First-principles data

Formula; Space group; Theory; Formation energy [eV per atom]
CaPb₂GeS₄; R3̄m; r²SCAN; -0.95